Simulation summary

## Ti10B3C3Si4 (space group P2/m)
DFT-LDA results
remark: doubtful: it includes the strain energy of another functional's geometry
excess enthalpy over a mechanical mixture of R-3m Ti5C3Si2 and R-3m Ti5B3Si2: -7.125 meV atom⁻¹